{"formula": "RuNiAl₂", "sg": "P4/mmm", "case": "+0.8% biaxial strain in the (001) plane", "xc": "LAK", "atomic volume [Å³/atom]": 13.1}
{"formula": "Mg₂OsH₆", "sg": "Fm3̄m", "case": "+1.5% biaxial strain in the (111) plane", "xc": "PBEsol", "E(ε) − E(0) [meV/atom]": 1.782, "average of the two in-plane principal stresses (tension taken as positive) [GPa]": 2.546}
{"formula": "zinc blende SiC", "case": "+2.4% uniaxial strain along [001]", "xc": "GLLB-SC", "harmonic average of the effective mass of holes over crystal directions [mₑ]": 0.554, "observed": "unstrained SiC (3C, F-43m): hole mass = 0.45 m_e"}
{"formula": "Ag₁₄Mn₂O₉", "sg": "P3", "xc": "PBE+U", "atomic volume [Å³/atom]": 16.4}
{"formula": "Cs2KMnF7", "sg": "P4/mbm", "xc": "r2SCAN", "net spin moment [μ_B/atom]": 0.27}
{"formula": "Bi2RuFeO6", "sg": "R3", "case": "+1% biaxial strain in the (0001) plane", "xc": "r2SCAN", "near-E_F spin polarization [%]": 2.02, "maximum site-projected spin moment [Bohr magnetons]": 3.928}
{"formula": "RuB₄", "sg": "Pnnm", "case": "+1.2% uniaxial strain along [100]", "xc": "PBE", "N(E) within ~0.2 eV of E_F [states/eV per atom]": 0.262, "E(ε) − E(0) [meV/atom]": 0.989, "uniaxial stress (+ tensile, − compressive) [GPa]": 2.926}
{"formula": "Sn₂Si₂CGe₃", "sg": "R3m", "xc": "PET-OMat-S (machine-learned potential)", "formation energy from the elements [eV/atom]": 0.50}